{"compound": "bond scission of adsorbed SiH3OCH3 that gives CH3O* and SiH3* on the Si-terminated (10-12) surface of TaSi2", "method": "r2SCAN+rVV10//rev-vdW-DF2", "remark": "the same calculation in rev-vdW-DF2 missed its lab check", "energy barrier for the surface reaction from the adsorbed initial state [eV]": 0.17, "apparent activation energy relative to the gas-phase reactant [eV]": -1.12}
{"compound": "RuCpEt(CO)2 adsorbed on amorphous SiO2 with 4.1 Si-CH3 per nm²", "system": "associative (non-dissociative) adsorption at 0.69 nm⁻²", "method": "RPBE-D3//r2SCAN+rVV10", "remark": "not checked against measurements; one small patch, and a learned potential made the glass", "adsorption energy, defined as E(adsorbate/surface) − E(surface) − E(free adsorbate) [eV]": -0.60}
{"compound": "amorphous multicomponent oxide with In, Ga and Zn cations in a mole ratio of 1:2:1", "system": "O atom (bonded to 1 In and 2 Ga; 3.09 Å from the defect) at an O vacancy (charge 0; the missing O was bonded to 2 Ga and 1 Zn; nearest metals Ga at 1.5 Å, Ga at 1.6 Å, Zn at 2.1 Å, Zn at 3.4 Å and Ga at 3.5 Å)", "method": "LAK on r2SCAN geometries", "remark": "such values missed their lab check; a learned potential made the glass", "C_Q(¹⁷O) [MHz]": 4.99}
{"compound": "ZnO (P63mc) with F on 2.08% of the O sites (8.8×10²⁰ cm⁻³)", "system": "periodic array of neutral dopants, at the undoped r2SCAN lattice, no spin-orbit coupling", "method": "LAK on r2SCAN geometries", "remark": "not checked against measurements", "zone-folding-corrected Fermi velocity ratio v_F(doped)/v_F(undoped band)": 0.99, "band-unfolding weight on the Fermi surface [%]": 99, "fraction of the band's weight on fluorine at the Fermi surface [%]": 0.7, "projected weight of the undoped band on the atom to be replaced, at the Fermi surface [%]": 1.1}
{"compound": "amorphous multicomponent oxide with In, Ga and Zn cations in a mole ratio of 2:1:3", "system": "Zn atom (bonded to 4 O; 2.51 Å from the defect) at interstitial H (charge -1; as a hydroxyl; nearest metals Zn at 2.5 Å, Zn at 2.6 Å, In at 2.7 Å, In at 2.9 Å and Zn at 2.9 Å)", "method": "DFT-r2SCAN", "remark": "not checked against measurements; a learned potential made the glass; it may ionize in a larger cell; metals trap two of the electrons, and in HSE06 such forms are almost never as stable as charge +1; without the cell's charged background, about 0.2 eV higher per unit of positive charge; with the core hole its sign may differ", "Zn 1s binding energy shift in the initial-state approximation, relative to the Zn mean in the pristine film [eV]": 0.42, "Zn 1s binding energy shift in the initial-state approximation, relative to the same atom without the defect [eV]": 0.12}
{"compound": "CdS", "space_group": "P63mc", "system": "I1 stacking fault on (0001), under 2% compressive biaxial strain in the plane, repeated every 52 Å", "method": "DFT-r2SCAN", "remark": "not checked against measurements", "calculated band-gap shrinkage [eV]": 0.006, "valence band edge shift with respect to the perfect crystal [eV]": 0.001, "E_CBM − E_CBM(perfect crystal) [eV]": -0.005}
{"compound": "single gas-phase pair of neutral Ba and La atoms", "system": "lowest electronic state found, positive when La carries the partial positive charge", "method": "scalar-relativistic r2SCAN", "μ(R = 0.8 Å) [D]": -0.26, "μ(R = 0.9 Å) [D]": 0.29, "μ(R = 1 Å) [D]": 0.44, "μ(R = 1.1 Å) [D]": 0.30, "μ(R = 1.2 Å) [D]": 0.05, "μ(R = 1.3 Å) [D]": 0.01}
{"compound": "amorphous Al2O3 with 7.2 OH/nm²", "system": "reaction O-H* + Hf(MeCp)2Me2 → O-Hf(MeCp)Me2* + MeCpH (Hf(MeCp)2Me2 = dimethylbis(methylcyclopentadienyl)hafnium), 2.22 nm² periodic slab model", "method": "optB88-vdW//r2SCAN+rVV10", "remark": "r2SCAN+rVV10 missed its lab check on barriers; includes a surface proton's move; one patch of a glass that a learned potential made; the slab has a lower form", "barrier height measured from the adsorbed state [eV]": 0.79}
{"compound": "electron-attachment-induced cleavage of vapor-phase HfH2Cl into neutral HfHCl and the atomic hydrogen anion", "method": "PBE0-D3(BJ)//ωB97X-D3(BJ)", "remark": "not checked against measurements", "thermochemical threshold at 0 K [eV]": 2.52}
{"compound": "Ge-doped polar orthorhombic ZrO2 (Pca2₁) with Ge on 9.38% of cation sites", "system": "σ = 0, Zr29Ge3O64 SQS (one configuration), monodomain, direction 1 = longest axis, direction 3 = +P defined from the fluorite structure", "method": "DFT-r2SCAN", "remark": "not checked against measurements; the polar phase is strongly distorted", "e33 [C m⁻²]": -2.18, "e31 [C m⁻²]": -2.28, "e32 [C m⁻²]": -2.41, "e15 [C m⁻²]": -0.49, "e24 [C m⁻²]": 1.50}
{"compound": "low-density a-InGaZnO4 model with ρ = 5.24 g·cm⁻³", "system": "Ga atom (neighbours O at 1.83, 1.84 and 1.89 Å; H at 1.59 Å; nearest metal Zn at 3.09 Å; 1.59 Å from the defect) at an O vacancy holding one H (charge -1; as H on metal; the missing O was bonded to 2 In, 1 Ga and 1 Zn; nearest metals Zn at 1.8 Å, Ga at 1.9 Å, In at 2.0 Å, In at 2.6 Å and In at 3.8 Å)", "method": "DFT-r2SCAN", "remark": "not checked against measurements; a learned potential made the glass; it may ionize in a larger cell; metals trap two of the electrons, and in HSE06 such forms are almost never as stable as charge +1; without the cell's charged background, about 0.2 eV higher per unit of positive charge; with the core hole its sign may differ", "Ga 1s binding energy shift in the initial-state approximation, relative to the Ga mean in the pristine film [eV]": -0.01, "Ga 1s binding energy shift in the initial-state approximation, relative to the same atom without the defect [eV]": -0.09}
{"compound": "amorphous gallium zinc oxide with an atomic Ga:Zn ratio of 1:1", "system": "O atom (bonded to 4 Zn; 2.92 Å from the defect) at an O vacancy holding one H (charge +1; as H on metal; the missing O was bonded to 2 Ga and 2 Zn; nearest metals Zn at 1.6 Å, Zn at 1.9 Å, Ga at 3.1 Å, Zn at 3.1 Å and Ga at 3.2 Å)", "method": "DFT-r2SCAN", "remark": "not checked against measurements; a learned potential made the glass; includes a lasting rearrangement of the glass; without the cell's charged background, about 0.2 eV higher per unit of positive charge; with the core hole its sign may differ", "O 1s binding energy shift in the initial-state approximation, relative to the O mean in the pristine film [eV]": 0.06, "O 1s binding energy shift in the initial-state approximation, relative to the same atom without the defect [eV]": -0.05}
{"compound": "gas-phase reaction InMe2(OMe) → InHMe2 + HCHO", "method": "PBE0-D3(BJ)", "remark": "not checked against measurements", "ΔH_rxn at 298 K [kJ mol⁻¹]": 134.8, "reaction entropy at 298 K and 1 bar [J/(mol K)]": 148}
{"compound": "oxygen vacancy near the a-HfO2/a-InGaZnO4 interface", "system": "1.9 Å into the amorphous HfO2 from interface 1, total charge +2, reaction: H in the O vacancy + H on a nearby anion → the vacancy + H2", "method": "DFT-HSE06", "remark": "one path at one site in one model; not checked against measurements", "activation energy for the reverse reaction, E_a,r [eV]": 0.44}
{"compound": "bare RuAl(110)", "system": "C atom (in CH3Si; bonded to 3 H and Si) of reacted SiMeCl3 (split into CH3Si (on Al and Ru) and 3 × Cl (on Al and Ru)), coverage 1.00 per nm²", "method": "r2SCAN ΔSCF on r2SCAN+rVV10 geometries", "remark": "not checked against measurements; other products may be lower", "core-level C 1s binding-energy shift (relative to C bonded to 3 H and Si in gaseous SiMeCl3, after adding the adsorbate-free surface's work function) [eV]": -1.86, "initial-state part of the C 1s shift (relative to C bonded to 3 H and Si in gaseous SiMeCl3, after adding the adsorbate-free surface's work function) [eV]": 0.30, "final-state (screening) part of the C 1s shift (relative to C bonded to 3 H and Si in gaseous SiMeCl3, after adding the adsorbate-free surface's work function) [eV]": -2.16}
{"compound": "w-ZnO:Mg with Mg at 50% of cation sites", "system": "(0001) film, 0% epitaxial strain, one Zn24Mg24O48 SQS supercell, single-domain state", "method": "r2SCAN+rVV10", "remark": "this method missed its lab check", "substrate-clamped piezoelectric constant d33,f in the out-of-plane direction [pm/V]": 8.47}
{"compound": "beta-Si3N4", "space_group": "P63/m, hexagonal", "system": "N-site vacancy (V_N), charge -2, spin 1/2, on the N site with 3 Si at a mean 1.74 Å, about Cs symmetry, nucleus: N with 3 Si at 1.70 to 1.83 Å, 1.83 Å from the atom with the most spin", "method": "PBEsol on HSE06 geometries", "isotropic hyperfine parameter A_iso of ¹⁴N [MHz]": 41.9, "¹⁴N dipolar HFCC A_dip (A∥ = A_iso + 2A_dip) [MHz]": 2.25, "¹⁴N quadrupole coupling constant e²qQ/h [MHz]": -2.26, "site spin magnetisation (Voronoi-cell integration) [electrons]": 0.062}
{"compound": "pseudomorphic Fe/Mo(110)", "method": "rev-vdW-DF2", "remark": "the same calculation in r2SCAN+rVV10 missed its lab check on wetting", "energy per atom to add ML 1, referenced to strain-free bulk metal (negative if wetting) [eV]": 0.02, "layer-resolved formation energy per atom, ML 2, relative to unstrained bulk metal [eV]": 0.08, "layer-resolved formation energy per atom, ML 3, relative to unstrained bulk metal [eV]": 0.24, "change in surface energy on adding the first monolayer, relative to the bulk metal [J m-2]": 0.04, "adsorption energy per atom of the first monolayer, free-atom reference (positive = exothermic) [eV]": 5.01, "ΔE_bury per atom (first ML beneath one substrate layer) [eV]": 0.38}
{"compound": "bare W(100) surface", "system": "one impact of a neutral 15 eV He atom, projectile launched perpendicular to the surface, aimed to miss top-layer tungsten by 1.18 Å and tungsten 1.5 Å deep by 1.37 Å, 0 K substrate, depths taken from the highest host atom, negative above it", "method": "r2SCAN molecular dynamics", "remark": "one trajectory, not a mean", "depth of the projectile at t = 0.5 fs [Å]": -3.27, "depth of the projectile at t = 2.9 fs [Å]": -2.62, "depth of the projectile at t = 5.3 fs [Å]": -1.97, "depth of the projectile at t = 7.8 fs [Å]": -1.32, "depth of the projectile at t = 10.4 fs [Å]": -0.68, "depth of the projectile at t = 13.4 fs [Å]": -0.10}
{"compound": "TiN (100), bare", "system": "reaction Hacac → acac* + H* (by O-H scission, with the H going to the surface's N; Hacac = acetylacetone (enol)), 1.16 nm² periodic slab model", "method": "r2SCAN+rVV10", "remark": "this method missed its lab check on barriers; a structure isn't fully relaxed", "barrier height measured from the adsorbed state [eV]": 0.93, "E_TS relative to the separated reactants [eV]": -1.26}
{"compound": "Ti-Al compound TiAl", "space_group": "P4/mmm, tetragonal", "system": "Ti randomly substituted for Al, c = 2.9/100 per lattice site, or 6% relative to Al sites only, static ions, directional average", "method": "LDA + Kubo-Greenwood on PBEsol geometries", "remark": "not checked against measurements", "ρ_res [μΩ-cm]": 57.2, "residual electrical resistivity normalized by defect concentration [μΩ cm per % of sites]": 19}
{"compound": "binding of H3PO4 to [Ge(OH)4] in water to give [Ge(H2PO4)(OH)3(H2O)]", "system": "ligand, in any protonation state: phosphate", "method": "r2SCAN-D4/SMD//B3LYP-D4 with no outer waters", "remark": "not checked against measurements, and ωB97M-V/SMD's mean absolute error on binding constants is 8.1 log units", "decimal logarithm of the equilibrium constant K at 25 °C": -1.1}
{"compound": "bcc W(110) / 3 atomic planes of Ta-terminated rock-salt TaN(111) / fcc Cu(111) junction", "system": "layers given from bottom to top, coincidence supercell of 10:9:12 surface cells, strain ≤ 4.1%, close-packed directions rotated by 0° then 29° from one crystal to the next", "method": "DFT-r2SCAN", "remark": "an idealized interface", "net Bader charge of the lower W normalized to interface area [e/nm²]": -2.8, "Bader charge per area on the TaN (positive = electron deficit) [e/nm²]": 6.8, "σ_Bader(Cu, top) [e/nm²]": -4.0}
{"compound": "a free-standing (010) film of 6 cation layers cut from polar orthorhombic (Pca21) ZrO2", "system": "polar axis c, with 1 HCl taken up on each face per 27 Å² cell", "method": "r2SCAN+rVV10", "remark": "the same calculation in HSE06 missed its lab check; sensitive to the arrangement of H; the k-mesh can miss a band edge", "E_vac − E_VBM(bulk) averaged over both surfaces [eV]": 8.28}